Computed values

At the DFT-PBEsol level, ordered In₀.₂₅Al₀.₇₅P₀.₅As₀.₅ (R3m) ((0001) in-plane biaxial strain of -2.25%) shows an out-of-plane strain normal to (0001) of 1.311 %.

According to DFT-PBE, ordered Li₄Si₀.₅Ge₀.₅O₄ (Amm2) (under uniaxial strain of +1% in the [010] direction) has a V/N of 10 Å3/atom.